First-principles data

Within RPBE//r2SCAN+rVV10, dicobalt hexacarbonyl tert-butylacetylene adsorbed on clean TiN(100) surface (A = 1.16 nm² per cell) (remark: not checked against measurements; the adsorbed molecule has a nearly broken bond) is found to have an E_ads of the molecule (negative = bound) of 0.54 eV.
Within rev-vdW-DF2//r2SCAN+rVV10, tetrakis(dimethylamido)hafnium adsorbed on a full inhibitor layer of FC6H4NH2 (bound by FC6H4NH2 → C6H5NF* + ½ H2; 2.7 per nm²) on bare tungsten(110) (A = 1.48 nm² per cell) (remark: not checked against measurements) is found to have an E_ads of the molecule (negative = bound) of -0.85 eV.
Tetrakis(dimethylamido)hafnium adsorbed on a full inhibitor layer of 1,2,4-triazole (bound by triazole + OH* → C2H2N3* + H2O; 4.2 per nm²), less one molecule per cell, on a-HfO2 with an OH site density of 6.7 sites/nm² (A = 1.19 nm² per cell) was studied in transition-state theory on ωB97M-V//r2SCAN+rVV10 (remark: not checked against measurements; one patch of a glass that a learned potential made; with estimated vibrations), where its base-10 logarithm of the rate constant for desorption of the intact molecule in s⁻¹ at 150 °C equals 9.5 and its base-10 logarithm of the rate constant for desorption of the intact molecule in s⁻¹ at 250 °C equals 12.4.
H2 adsorbed on amorphous SiO2 with 4.1 OH per nm², carrying the product of O-H* + Ru(cymene)(chd) → O-Ru(cymene)(chd·H)* (1.45 nm² cell, gas at 10 Pa) was studied in transition-state theory on rev-vdW-DF2//r2SCAN+rVV10 (remark: not checked against measurements; one patch of a glass that a learned potential made; the precursor's own reaction is doubtful; the slab has a lower form), where its base-10 logarithm of the equilibrium fractional coverage of the intact adsorbate at 250 °C, without reactions equals -6.4.
Bis(ethylcyclopentadienyl)ruthenium adsorbed on a full inhibitor layer of benzoic acid (bound by PhCOOH → C7H5O2* + ½ H2; 1.9 per nm²) on bare Ru(0001) (1.57 nm² cell) was studied in rev-vdW-DF2//r2SCAN+rVV10 (remark: not checked against measurements), where its E_ads of the molecule (negative = bound) equals -0.84 eV.
Within transition-state theory on rev-vdW-DF2//r2SCAN+rVV10, the reaction [C2F3O2]* + Ru(tmm)(CO)3 → [C2F3O2]Ru(tmm)(CO)2* + CO (Ru(tmm)(CO)3 = tricarbonyl(trimethylenemethane)ruthenium) at a full inhibitor layer of CF3COOH (bound by CF3COOH → C2O2F3* + ½ H2; 6.1 per nm²), less one molecule per cell, on bare copper(111) (supercell area 1.48 nm², p_gas = 10 Pa) (remark: not checked against measurements; a higher saddle may lie on the way; no saddle was found; the products lie above the transition state; with estimated vibrations) is found to have a log10 γ (γ = reaction probability per collision) at 250 °C of -24.4.